According to r2SCAN+D3(BJ)-ATM, substitutional P on the Se site (P_Se) in tetragonal Ag2 B1 In1 Se4 (space group I-4) (sublattice concentration 1/16) (remark: doubtful: a missing or small moment may come from starting with too little spin, or none) has a computed widest DOS gap near the Fermi level E_F of 0.896 eV and a computed highest occupied to lowest unoccupied eigenvalue gap of 0.000 eV.